PET-OMat-S (machine-learned potential) gives 2H-CuScO2 (P63/mmc, no. 194) (-2% biaxial strain in the (0001) plane) an energy relative to the unstrained cell of 7.470 meV/atom and a mean in-plane stress, positive in tension of -4.695 GPa. PET-OMat-S (machine-learned potential) predicts that a sheet of Sb2Te3 (+2% biaxial strain in its plane) has an energy relative to the unstrained cell of 5.334 meV/atom and a mean in-plane stress, positive in tension of 1.277 N/m. rigid-ion Morse (force field) predicts that cubic BaZrO3 (+2.4% uniaxial strain along [111]) has an energy relative to the unstrained cell of 5.618 meV/atom and a uniaxial stress, positive in tension of 5.100 GPa. PET-OMAD-S+D3(BJ) (machine-learned potential) predicts that an isolated sheet of Mo2SSe3 (+1.5% biaxial strain in its plane) has an energy relative to the unstrained cell of 6.246 meV/atom and a mean in-plane stress, positive in tension of 2.195 N/m. GGA-PBE gives rhombohedral InGaPAs (R3m, no. 160) (+0.75% uniaxial strain along [11-20]) an energy relative to the unstrained cell of 0.367 meV/atom and a uniaxial stress, positive in tension of 0.667 GPa. SevenNet-l3i5 (machine-learned potential) predicts that orthorhombic SnGe4Si (Imm2, no. 44) (-2% biaxial strain in the (001) plane) has an energy relative to the unstrained cell of 6.060 meV/atom and a mean in-plane stress, positive in tension of -1.994 GPa. MACE-MPA-0 (machine-learned potential) gives rhombohedral Hf5C2N3 (R-3m, no. 166) (+1.2% biaxial strain in the (0001) plane) an energy relative to the unstrained cell of 5.861 meV/atom and a mean in-plane stress, positive in tension of 6.447 GPa. PBE+D3(BJ) predicts that trigonal Se (P3121, no. 152) (-1.6% biaxial strain in the (0001) plane) has an energy relative to the unstrained cell of 1.440 meV/atom and a mean in-plane stress, positive in tension of -0.555 GPa. PET-OMAD-S (machine-learned potential) gives Ge3SiO8 (P2) (-2.25% biaxial strain in the (100) plane, other dimensions held) an energy relative to the unstrained cell of 18.47 meV/atom and a mean in-plane stress, positive in tension of -15.54 GPa. GGA-PBE predicts that wolframite-type ScTaO4 (P2/c) (-0.5% uniaxial strain along [100]) has an energy relative to the unstrained cell of 0.177 meV/atom and a uniaxial stress, positive in tension of -0.776 GPa. PET-MAD-S 1.6 (machine-learned potential) gives trigonal In4AlGaSb6 (P3m1, no. 156) (-2.4% biaxial strain in the (0001) plane) an energy relative to the unstrained cell of 11.32 meV/atom and a mean in-plane stress, positive in tension of -2.329 GPa. PET-OMAD-S (machine-learned potential) gives orthorhombic IrNiGe2 (Pmn21, no. 31) (+1% biaxial strain in the (001) plane) an energy relative to the unstrained cell of 1.980 meV/atom and a mean in-plane stress, positive in tension of 2.163 GPa. GGA-PBEsol gives an isolated sheet of SnPt4Se10 (+2% biaxial strain in its plane) an energy relative to the unstrained cell of 8.726 meV/atom and a mean in-plane stress, positive in tension of 1.724 N/m. EAM (force field) predicts that L12 AuCu3 (Pm-3m) (+2.25% shear strain between [110] and [001]) has an energy relative to the unstrained cell of 1.605 meV/atom and a shear stress of 1.758 GPa. GGA-PBE gives orthorhombic Pb2HfTiO6 (Pmm2, no. 25) (-1% biaxial strain in the (001) plane) an energy relative to the unstrained cell of 1.341 meV/atom and a mean in-plane stress, positive in tension of -1.413 GPa. MACE-MPA-0 (machine-learned potential) predicts that monoclinic Ag7CuNi4Sn4 (Pm, no. 6) (-1% biaxial strain in the (010) plane) has an energy relative to the unstrained cell of 0.990 meV/atom and a mean in-plane stress, positive in tension of -0.968 GPa.